First-principles data

Calculations on a Si vacancy defect near the (001) Si/Si3N4 interface (3.8 Å into the Si from interface 1) with HISS (remark: one site in one model; a metastable level in HSE06; includes a wider rearrangement of the stack; the same calculation in HSE06 missed its lab check) yield an energy of the +2/+1 charge transition level above the valence-band maximum of silicon of 0.28 eV. Calculations on the reaction Rh(CH2CHCH2)2(CH2CHCH)* → Rh(CH2CHCH2)2* + CH2CHCH* on Al/Rh-terminated RhAl(110) with RPBE//rev-vdW-DF2 yield an activation energy (Ea) relative to the adsorbed reactant state of 0.40 eV.